Computed values

Within r2SCAN, Li2AuCd (space group Fm-3m) is found to have a N(E) within ~0.4 eV of E_F of 0.283 states/eV per atom.
Within PBE, N3 Nb2 Ta1 (space group Amm2) is found to have a mean atomic volume of 10.9 A^3/atom.
Sb substituting for Si (site 5 of 8) in SnGe3Si8 (space group P3m1) (1 in 24) was studied in PBEsol, where its computed gap between the highest occupied and lowest unoccupied levels equals 0.000 eV.
Within PBE, ordered In₀.₅Ga₀.₂₅Al₀.₂₅Sb (space group Cm) is found to have a mean separation ⟨d⟩ between gallium and its 4 closest neighbors of 2.711 Å and a mean separation ⟨d⟩ between indium and its 4 closest neighbors of 2.856 Å.
Within PBEsol, a neutral Ga antisite on the Lu site (Ga_Lu) in L12 LuGa₃ (32-atom supercell) is found to have a N(E) within ~0.4 eV of E_F of 0.354 states/eV per atom.
Within AM05, a Se substitutional on Sb (Se_Sb) in hexagonal rubidium antimonide (space group P6₃/mmc) (1 out of 6) (remark: doubtful: it includes the strain energy of another functional's geometry) is found to have a substitutional energy of -1.14 eV.
ordered TlBr₀.₇₅Cl₀.₂₅ (space group Pm3̄m) was studied in PW91, where its mean atomic volume equals 36.6 A^3/atom.
A Hg substitutional on Ga (Hg_Ga) in ordered In₀.₅Ga₀.₅Se (space group P6₃mc) (1-in-8 doping, with -1.5% equibiaxial strain parallel to (0001)) was studied in r²SCAN+rVV10 (remark: doubtful: the moment doesn't fit the electron count, so bands are partly filled on this k-mesh), where its net μ_spin per cell equals 0.556 μB and its maximum local spin moment equals 0.032 μB.
Within PBE, the (10-10) surface of YRe2 (space group P63/mmc) (9.4 Å film) is found to have a surface energy of 1.98 J m⁻².
Within r2SCAN, the (010) surface of ordered Ga₀.₄Al₀.₆P₀.₈As₀.₂ (space group Cm) (slab thickness = 7.8 Å) (remark: doubtful: it includes the strain energy of another functional's geometry) is found to have a surface energy of 0.94 J m⁻².
Within HSE06, the (010) surface of Al5 As6 In1 (space group Cm) (slab thickness = 12.2 Å) is found to have a conduction band minimum below the vacuum level of 4.10 eV.
The (001) surface of diamond-cubic germanium (H-passivated thin film, t = 4.3 Å) was studied in PBE, where its conduction band minimum below the vacuum level equals 3.43 eV.